Computed values

PET-OMAD-S (machine-learned potential) gives HfRuRhAl (space group F-43m, No. 216) a mean atomic volume of 14.9 Å3/atom.

PBEsol predicts that Ba2In6BiSb (space group Amm2, No. 38) has a mean atomic volume of 31.4 Å3/atom.

r²SCAN+SOC gives Mo2AuC (space group P6_3/mmc, No. 194) a mean atomic volume of 13.9 Å3/atom.

r²SCANh predicts that Li3SeH (space group Pm-3m, No. 221) has a mean atomic volume of 12.1 Å3/atom.